{"compound": "KSi2(NH)(NH2)N2", "space_group": "P21", "method": "r2SCAN+rVV10", "theoretical smallest direct gap [eV]": 3.67}
{"compound": "tetragonal LaMgSnF", "space_group": "#129", "method": "r2SCAN meta-GGA", "theoretical smallest direct gap [eV]": 0.25}
{"compound": "rhombohedral CsBaBr₃", "space_group": "#161", "method": "HSE06 hybrid DFT", "theoretical smallest direct gap [eV]": 5.64}
{"compound": "ZnMo2S7", "space_group": "P-421m", "method": "HSE06 hybrid DFT", "theoretical smallest direct gap [eV]": 2.11}
{"compound": "orthorhombic Rb₂LiVO₄", "space_group": "#36", "method": "r2SCAN meta-GGA", "theoretical smallest direct gap [eV]": 4.44}
{"compound": "orthorhombic CuAsSe₂", "space_group": "#62", "method": "HSE06 hybrid DFT", "theoretical smallest direct gap [eV]": 0.92}
{"compound": "monoclinic K₂CdSiO₄", "space_group": "#4", "method": "HSE06 hybrid DFT", "theoretical smallest direct gap [eV]": 4.52}
{"compound": "tetragonal AgGaGeS₄", "space_group": "#82", "method": "HSE06 hybrid DFT", "theoretical smallest direct gap [eV]": 3.30, "experimental value": "AgGaGeS4 (Fdd2): band gap 2.8 eV"}